Calculated properties

Formula	Symmetry	Functional	Atomic volume [Å³/atom]
Na2SiS3	Cc	r2SCAN+rVV10	23.2